First-principles data

compound, case, functional, "d(I_ads–Ru_surf), shortest [Å]", I–H bond length in the adsorbate [Å]
HI adsorbed on Ru(0001) precovered with 5.9 Cl per nm², 1.02 nm² cell, rev-vdW-DF2, 2.71, 1.67